Computed values

Calculations on C bound to the Si vacancy in NiSi2 (Fm-3m, No. 225) (C next to 4 Si, one Ni atom moved from its own site to a site of Si) with DFT-r2SCAN yield a shortest carbon-silicon distance of 1.81 Å and a distance from C to the nearest ideal Ni lattice site (vacant) of 1.04 Å.
Calculations on the Ge-C pair (Ge on Si's site and C off-centre on a vacant Ni site) in NiSi (Pnma) (MnP type structure, 96-site supercell, 4.18 Å apart, on lattice sites 3.48 Å apart, sharing no host neighbours, C beside 4 Si and 1 Ni) with DFT-r2SCAN yield a shortest carbon-silicon distance of 1.89 Å and an off-center displacement of C of 0.92 Å.